DFT results

Formula	Symmetry	Functional	Result
monoclinic BiOBr₂	C2/m, no. 12	r²SCAN+D4	lowest optical phonon frequency at Γ 25 cm⁻¹; maximum phonon frequency ω_max at Γ (with NAC) 522 cm⁻¹
orthorhombic SnSO₄	Pnma, no. 62	r²SCAN+rVV10	lowest optical phonon frequency at Γ 36 cm⁻¹; maximum phonon frequency ω_max at Γ (with NAC) 1245 cm⁻¹; smallest principal static dielectric constant 11.06
monoclinic Rb₂TeS₄	C2/m, no. 12	r²SCAN+rVV10	lowest optical phonon frequency at Γ 43 cm⁻¹; maximum phonon frequency ω_max at Γ (with NAC) 480 cm⁻¹
orthorhombic K₂TeS₂	Imm2, no. 44	r²SCAN+rVV10	lowest optical phonon frequency at Γ 70 cm⁻¹; maximum phonon frequency ω_max at Γ (with NAC) 322 cm⁻¹
trigonal NaBiZn₂Te₄	P-3m1, no. 164	r²SCAN+rVV10	lowest optical phonon frequency at Γ 15 cm⁻¹; maximum phonon frequency ω_max at Γ (with NAC) 202 cm⁻¹; mean polar phonon frequency 22 cm⁻¹
monoclinic RhTeCl	C2/m, no. 12	r²SCAN+D4	lowest optical phonon frequency at Γ 84 cm⁻¹; maximum phonon frequency ω_max at Γ (with NAC) 258 cm⁻¹
orthorhombic RuOsB₂	Imm2, no. 44	DFT (r2SCAN)	lowest optical phonon frequency at Γ 213 cm⁻¹; maximum phonon frequency ω_max at the Gamma point (no NAC) 640 cm⁻¹
orthorhombic LuMoN₃	Pna2₁, no. 33	r²SCAN+rVV10	lowest optical phonon frequency at Γ 73 cm⁻¹; maximum phonon frequency ω_max at Γ (with NAC) 929 cm⁻¹
cubic TiIrP	F-43m, no. 216	r²SCAN+rVV10	lowest optical phonon frequency at Γ 258 cm⁻¹; maximum phonon frequency ω_max at Γ (with NAC) 321 cm⁻¹; mean polar phonon frequency 261 cm⁻¹
orthorhombic LaTeCl	Pnma, no. 62	r²SCAN+rVV10	lowest optical phonon frequency at Γ 62 cm⁻¹; maximum phonon frequency ω_max at Γ (with NAC) 223 cm⁻¹
tetragonal BiOCl	-	r²SCAN+rVV10	lowest optical phonon frequency at Γ 70 cm⁻¹; maximum phonon frequency ω_max at Γ (with NAC) 542 cm⁻¹; smallest principal static dielectric constant 11.60
AgSb2Se3Br	C2/m	r²SCAN+rVV10	lowest optical phonon frequency at Γ 25 cm⁻¹; maximum phonon frequency ω_max at Γ (with NAC) 208 cm⁻¹
tetragonal BaAc₂Te₄	I-42d, no. 122	r²SCAN+rVV10	lowest optical phonon frequency at Γ 54 cm⁻¹; maximum phonon frequency ω_max at Γ (with NAC) 148 cm⁻¹
NaSnBr3	R3c	r²SCAN+rVV10	lowest optical phonon frequency at Γ 33 cm⁻¹; maximum phonon frequency ω_max at Γ (with NAC) 196 cm⁻¹; mean polar phonon frequency 58 cm⁻¹
grumiplucite (Bi₂HgS₄)	-	r²SCAN+rVV10	lowest optical phonon frequency at Γ 17 cm⁻¹; maximum phonon frequency ω_max at Γ (with NAC) 353 cm⁻¹
rhombohedral CdCN₂	R-3m, no. 166	r²SCAN+D4	lowest optical phonon frequency at Γ 200 cm⁻¹; maximum phonon frequency ω_max at Γ (with NAC) 2226 cm⁻¹